{"formula": "lithium nickel gallium oxide (Li₂NiGaO₄)", "sg": "P2/m", "xc": "r2SCAN+U", "atomic volume [Å^3/atom]": 8.6}
{"formula": "strontium manganese hafnium nitride (SrMnHf₂N₄)", "sg": "Cmcm", "xc": "r2SCAN", "average Bader volume per Sr atom [Å³]": 16.1, "average Bader volume per Mn atom [Å³]": 9.5, "average Bader volume per Hf atom [Å³]": 11.0, "average Bader volume per N atom [Å³]": 14.2}